Simulation summary

According to transition-state theory on r2SCAN+rVV10, the reaction SiHCl(g) → SiHCl* (addition to dangling bonds; the Si atom bridges the two sites) at the two atoms of one dimer (bare Ge and bare Ge) on otherwise H-covered Si(001) with a (2×1) reconstruction (2.36 nm² surface cell) (remark: this method missed its lab check on barriers; a barrierless path may exist) has a log10 k (s⁻¹) for barrier crossing from the adsorbed state, 400 °C of 11.4, a log10 k (s⁻¹) for barrier crossing from the adsorbed state, 600 °C of 11.7, a log10 k (s⁻¹) for barrier crossing from the adsorbed state, 800 °C of 11.9 and a log10 k (s⁻¹) for barrier crossing from the adsorbed state, 1000 °C of 12.0. At the transition-state theory on r2SCAN+rVV10 level, the reaction O-Hf(C5H5)(NMe2)2* + H2O → O-Hf(NMe2)2(OH)* + CpH (co-reactant's ligand exchange; following O-H* + HfCp(NMe2)3 → O-Hf(C5H5)(NMe2)2* + HNMe2; the grafted Hf is bonded to one O of the surface) on SiO$_{2}$(101) surface (α-cristobalite) bearing 4.9 OH/nm² as single silanols (1.63 nm² surface cell) (remark: this method missed its lab check on barriers; a higher saddle may lie on the way) shows a log10 k (s⁻¹) for barrier crossing from the adsorbed state, 300 °C of 5.3 and a log10 k (s⁻¹) for barrier crossing from the adsorbed state, 400 °C of 6.5. At the transition-state theory on ωB97M-V//r2SCAN+rVV10 level, the reaction Cl* + H* → HCl(g) (recombinative desorption; both atoms leave one Si atom) with both atoms from the first of two neighbouring top atoms that aren't dimerised (SiH-Cl and GeH-H) on otherwise H-covered Si(001) with a (2×1) reconstruction (2.36 nm² surface cell) (remark: r2SCAN+rVV10 missed its lab check on barriers) shows a log₁₀ of the first-order rate constant for barrier crossing at 400 °C, in s⁻¹ of -7.8, a log₁₀ of the first-order rate constant for barrier crossing at 600 °C, in s⁻¹ of -2.8, a log₁₀ of the first-order rate constant for barrier crossing at 800 °C, in s⁻¹ of 0.4 and a log₁₀ of the first-order rate constant for barrier crossing at 1000 °C, in s⁻¹ of 2.5.